Crystal & Space group & Theory & Noncollinear stabilization energy with the crystal structure held fixed [meV per magnetic atom] & Stabilization energy of the lowest collinear or noncollinear state relative to the ferromagnet [meV per magnetic atom] \\
\hline
Cu3 Fe1 Ga1 O9 Rh3 & P3m1, #156 & r2SCAN+U+rVV10 & 0.6 & 8 \\